Task: estimate the r²SCAN+rVV10 result for the reaction O-H* + HfCl4 → O-HfCl3* + HCl at a full inhibitor layer of pinacolborane (bound by HBpin + H* → BC6H12O2* + H2; 3.3 per nm²) on amorphous HfO2 with 6.7 OH per nm² (1.19 nm² cell) (remark: not checked against measurements; from a constrained structure, not a true saddle; one patch of a glass that a learned potential made; the true top may be higher).
Answer: TS energy relative to separated reactants 1.39 eV, energy barrier with respect to the adsorbed state 1.82 eV and shift of the transition-state energy by the inhibitor, inhibited less uninhibited surface, each at its best site 3.03 eV

Task: estimate the HSE06-D3(BJ)//r²SCAN+rVV10 result for the reaction Ru(tmm)(CO)3 → Ru(tmm)(CO)2* + CO (Ru(tmm)(CO)3 = tricarbonyl(trimethylenemethane)ruthenium) at a full inhibitor layer of (dimethylamino)dimethyl(octyl)silane (bound by SiMe2(nOct)(NMe2) + H* → SiC10H23* + C2H7N; 2.8 per nm²), less one molecule per cell, on a-SiO2 with a surface OH coverage of 4.1 per nm² (1.45 nm² cell) (remark: not checked against measurements; an unconfirmed saddle; one patch of a glass that a learned potential made; the reference layer relaxed to a lower form; the slab has a lower form).
Answer: TS energy relative to separated reactants 1.26 eV, energy barrier with respect to the adsorbed state 1.92 eV and shift of the transition-state energy by the inhibitor, inhibited less uninhibited surface, each at its best site 0.31 eV

Q: What does r²SCAN+rVV10 give for the reaction Ru(EtCp)2 → C14H17Ru* + H* (by C-H scission; Ru(EtCp)2 = bis(ethylcyclopentadienyl)ruthenium) at a full inhibitor layer of butanoic acid (bound by nPrCOOH → C4H7O2* + ½ H2; 6.1 per nm²), less one molecule per cell, on bare Cu(111) (1.48 nm² cell) (remark: not checked against measurements; an unconfirmed saddle; the inhibitors move aside, over an unknown barrier)?
A: The TS energy relative to separated reactants is 1.55 eV, the energy barrier with respect to the adsorbed state is 2.19 eV and the shift of the transition-state energy by the inhibitor, inhibited less uninhibited surface, each at its best site is 1.59 eV.

Q: What does rev-vdW-DF2//r²SCAN+rVV10 give for the reaction O-H* + Ru(tmm)(CO)3 → O-Ru(CO)3(tmm·H)* (Ru(tmm)(CO)3 = tricarbonyl(trimethylenemethane)ruthenium) at a full inhibitor layer of bis(dimethylamino)dimethylsilane (bound by SiMe2(NMe2)2 + H* → SiC4H12N* + C2H7N; 1.9 per nm²) on disordered RuO2 layer on Ru(0001), with 3.8 OH per nm² (a model of ruthenium's native oxide) (1.57 nm² cell) (remark: not checked against measurements; from a constrained structure, not a true saddle; its electronic state is in doubt; one patch of a glass that a learned potential made; the true top may be higher)?
A: The TS energy relative to separated reactants is 1.32 eV and the shift of the transition-state energy by the inhibitor, inhibited less uninhibited surface, each at its best site is 1.21 eV.

Q: What does rev-vdW-DF2//r²SCAN+rVV10 give for the reaction MoCl5 → MoCl4* + Cl* at a full inhibitor layer of benzoic acid (bound by PhCOOH → C7H5O2* + ½ H2; 5.6 per nm²) on bare TiN(100) slab (1.78 nm² cell) (remark: not checked against measurements; a surface atom is drawn up, over an unknown barrier; from a constrained structure, not a true saddle)?
A: The TS energy relative to separated reactants is 4.68 eV and the shift of the transition-state energy by the inhibitor, inhibited less uninhibited surface, each at its best site is 9.51 eV.

Q: What does optB88-vdW//r²SCAN+rVV10 give for the reaction [C9H21NO3Si]H* + Ru(EtCp)2 → [C9H21NO3Si]Ru(EtCp)* + EtCpH (Ru(EtCp)2 = bis(ethylcyclopentadienyl)ruthenium) at a full inhibitor layer of (3-aminopropyl)triethoxysilane (bound by APTES → SiC9H22NO3* + ½ H2; 1.3 per nm²) on bare Ru(0001) (1.57 nm² cell) (remark: not checked against measurements; from a constrained structure, not a true saddle)?
A: The TS energy relative to separated reactants is 1.59 eV and the energy barrier with respect to the adsorbed state is 2.76 eV.

Task: estimate the ωB97M-V//r²SCAN+rVV10 result for the reaction butanal → butanal* (bound by its C and its O, with one of the surface's OH pulled off it and onto the C in the product's settled form) on a-Al2O3 with a surface OH coverage of 7.2 per nm² (1.11 nm² cell) (remark: r2SCAN+rVV10 missed its lab check on barriers; one patch of a glass that a learned potential made; the slab has a lower form).
Answer: TS energy relative to separated reactants 0.38 eV

Q: What does optB88-vdW//r²SCAN+rVV10 give for the reaction Ru(tmm)(CO)3 → C7H5O3Ru* + H* (by C-H scission, and then H2O leaves to the gas; Ru(tmm)(CO)3 = tricarbonyl(trimethylenemethane)ruthenium) at a full inhibitor layer of (dimethylamino)trimethylsilane (bound by SiMe3(NMe2) + H* → SiC3H9* + C2H7N; 2.8 per nm²), less one molecule per cell, on wurtzite CoO(0001) with 5.7 bridging OH per nm² (a model of cobalt's native oxide) (1.40 nm² cell) (remark: not checked against measurements; this method nearly closes the oxide's gap)?
A: The TS energy relative to separated reactants is 0.32 eV, the energy barrier with respect to the adsorbed state is 1.28 eV, the shift of the transition-state energy by the inhibitor, inhibited less uninhibited surface, each at its best site is 0.12 eV, the energy of the adsorbed products relative to the separated reactants is -0.22 eV and the E(separated products) − E(separated reactants) is 0.50 eV.

Task: estimate the rev-vdW-DF2//r²SCAN+rVV10 result for the reaction [C4H9S]* + AlMe2(OiPr) → Me* + [C4H9S]AlMe(OiPr) (AlMe2(OiPr) = isopropoxodimethylaluminium) at a full inhibitor layer of butanethiol (bound by BuSH → C4H9S* + ½ H2; 6.1 per nm²), less one molecule per cell, on clean W(110) surface (1.48 nm² cell) (remark: not checked against measurements; from a constrained structure, not a true saddle; the reference layer relaxed to a lower form).
Answer: TS energy relative to separated reactants 0.55 eV and energy barrier with respect to the adsorbed state 1.05 eV

Q: What does r²SCAN+rVV10 give for the reaction HfCl4 → HfCl3* + Cl* at a full inhibitor layer of aniline (bound by aniline → C6H6N* + ½ H2; 3.9 per nm²), less one molecule per cell, on Mo(110) with a (2×1) overlayer of 0.5 ML O in threefold hollow sites (1.82 nm² cell) (remark: not checked against measurements; the top may be a constrained point on the way into the layer)?
A: The TS energy relative to separated reactants is -0.18 eV.

Task: estimate the r²SCAN+rVV10 result for the reaction MoO2Cl2 → MoO2Cl* + Cl* at a full inhibitor layer of (dimethylamino)trimethylsilane (bound by SiMe3(NMe2) → SiC5H14N* + ½ H2; 2.0 per nm²), less one molecule per cell, on bare tetragonal W2N(001), β-Mo2N-type (1.46 nm² cell) (remark: not checked against measurements; its electronic state is in doubt; the slab has a lower form).
Answer: TS energy relative to separated reactants -5.15 eV, energy barrier with respect to the adsorbed state 0.92 eV, shift of the transition-state energy by the inhibitor, inhibited less uninhibited surface, each at its best site 1.35 eV and energy of the adsorbed products relative to the separated reactants -6.22 eV

Q: What does HSE06-D3(BJ)//r²SCAN+rVV10 give for the reaction O-H* + HfCp(NMe2)3 → O-Hf(C5H5)(NMe2)2* + HNMe2 (HfCp(NMe2)3 = (cyclopentadienyl)tris(dimethylamido)hafnium) on OH-terminated wurtzite ZnO(0001) with a bridging hydroxyl density of 5.6 nm⁻² (1.08 nm² cell) (remark: r2SCAN+rVV10 missed its lab check on barriers; a lower path may exist; other bonds change too; the polar slab has an unscreened field)?
A: The TS energy relative to separated reactants is -2.22 eV.